{"compound": "C12Cl8N4S2", "space_group": "C2/m", "system": "at 2 GPa", "method": "HSE06+D3", "calculated E_gap [eV]": 1.0}
{"compound": "TiV3Si2C6", "space_group": "P3m1", "system": "on the lattice of TiMo3Si2C6", "method": "HSE06", "calculated E_gap [eV]": 0.0}
{"compound": "β-acetonitrile (C2H3N)", "system": "+3% uniaxial strain along [010]", "method": "M06", "calculated E_gap [eV]": 8.9}
{"compound": "monoclinic C6H6N2O5", "space_group": "P21/c, #14", "method": "rVV10", "calculated E_gap [eV]": 2.3}
{"compound": "triclinic C22H24Te4", "space_group": "P-1, #2", "method": "DD-r2SCANH", "calculated E_gap [eV]": 2.5}
{"compound": "monoclinic C2 Sc3 Y3", "space_group": "C2/m, #12", "system": "C2/m order with 50% unlike pairs", "method": "LDA", "calculated E_gap [eV]": 0.0}
{"compound": "Ta2Ru", "space_group": "C2/m", "method": "optB88-vdW", "calculated E_gap [eV]": 0.0}
{"compound": "tetragonal Ru1 Ti4", "space_group": "I4/m, #87", "method": "PBEsol", "calculated E_gap [eV]": 0.0}
{"compound": "tetragonal Ag1 La5 S8", "space_group": "I-4, #82", "system": "+0.8% biaxial strain in the (100) plane", "method": "r2SCAN", "calculated E_gap [eV]": 1.9}
{"compound": "orthorhombic Ir1 Nb2 O8 Ru1", "space_group": "Imm2, #44", "method": "r2SCAN", "remark": "doubtful: the gap is so narrow that the bands may be crossed or inverted", "calculated E_gap [eV]": 0.1}
{"compound": "trigonal ordered YAs0.5Sb0.5", "space_group": "P3m1, #156", "system": "at 3 GPa", "method": "N12-SX", "calculated E_gap [eV]": 0.0}
{"compound": "cubic Be3 Cd1 S4", "space_group": "P-43m, #215", "method": "PBEsol+D3(BJ)", "calculated E_gap [eV]": 3.0}
{"compound": "tetragonal F2 Xe1", "space_group": "I4/mmm, #139", "system": "-1.5% uniaxial strain along [001]", "method": "HSE06+D3", "calculated E_gap [eV]": 4.8}
{"compound": "trigonal Al1 O3 Si1", "space_group": "P-31m, #162", "method": "vdW-DF2", "calculated E_gap [eV]": 5.2}
{"compound": "Pb3Cd2S5", "space_group": "I4/mmm", "method": "r2SCAN+rVV10", "calculated E_gap [eV]": 0.7}
{"compound": "triclinic C16H20S2", "space_group": "P-1, #2", "method": "rVV10", "remark": "doubtful: the cell isn't fully relaxed", "calculated E_gap [eV]": 2.4}
{"compound": "monoclinic C7H6N2", "space_group": "P21, #4", "method": "TASK", "calculated E_gap [eV]": 4.0}
{"compound": "As4Se2S3", "space_group": "C2/c", "method": "revPBE0", "calculated E_gap [eV]": 2.1}
{"compound": "orthorhombic Cs2 Pd1 S2", "space_group": "Cmc21, #36", "system": "-2.4% biaxial strain in the (100) plane", "method": "evGW0@r2SCAN", "calculated E_gap [eV]": 2.7}
{"compound": "rhombohedral Hg2 Mg5 Se7", "space_group": "R3m, #160", "method": "HSE06", "calculated E_gap [eV]": 1.5}
{"compound": "rhombohedral Hf2 Se6 Ta1", "space_group": "R-3, #148", "system": "-1.6% biaxial strain in the (0001) plane", "method": "HSE06+D3(BJ)", "calculated E_gap [eV]": 0.0}
{"compound": "trigonal As4 B3 Ga3 Sb2", "space_group": "P3m1, #156", "system": "-3.6% biaxial strain in the (0001) plane", "method": "HSE06", "calculated E_gap [eV]": 0.0}
{"compound": "orthorhombic Ba1 I2 Mg1 S2 Sr1", "space_group": "Cmcm, #63", "method": "HSE06", "calculated E_gap [eV]": 3.2}
{"compound": "monoclinic N2 Sn1 Zn1", "space_group": "P21/c, #14", "method": "rVV10", "remark": "doubtful: the gap is so narrow that the bands may be crossed or inverted", "calculated E_gap [eV]": 0.1}
{"compound": "tetragonal Br5 Cl1 Ge1 Rb2", "space_group": "I4mm, #107", "method": "DSH", "calculated E_gap [eV]": 3.5}
{"compound": "rhombohedral Hg2 Mg3 Se1 Te4", "space_group": "R3m, #160", "method": "AM05", "calculated E_gap [eV]": 0.6}
{"compound": "Ba3SrO4", "space_group": "Amm2", "method": "LDA", "calculated E_gap [eV]": 1.6}
{"compound": "trigonal Cu1 Ga3 Sc2", "space_group": "P3m1, #156", "method": "PBEsol", "calculated E_gap [eV]": 0.0}
{"compound": "trigonal Hg1 S2 Sn1", "space_group": "P3m1, #156", "method": "LDA", "calculated E_gap [eV]": 0.2}
{"compound": "tetragonal Li2 Pb1 S2 Se2 Sn1", "space_group": "P-421m, #113", "method": "PBEsol", "calculated E_gap [eV]": 1.6}
{"compound": "PbGe8C7", "space_group": "P3m1", "method": "MS1", "calculated E_gap [eV]": 0.0}
{"compound": "orthorhombic Mg1 Se2 Te2 Zn3", "space_group": "Cmm2, #35", "method": "GW (G0W0@HSE06)", "calculated E_gap [eV]": 2.5}